First-principles data

compound  space group  case  functional  remark  principal component of A(¹⁷⁷Hf) with the smallest absolute value [MHz]  principal component of A(¹⁷⁷Hf) with the second-largest magnitude [MHz]  largest-magnitude principal value of the ¹⁷⁷Hf hyperfine tensor [MHz]
monoclinic HfO2  P21/c  Ti on Hf's site next to a vacancy of O, charge 0, spin 1, on the O site with 3 Hf at a mean 2.08 Å, about C1 symmetry, nucleus: Hf with 7 O at 2.06 to 2.26 Å, 3.33 Å from the atom with the most spin  HSE  hardly checked against measurements for such a metal; the isotropic part lacks core polarization  6.80  7.20  7.58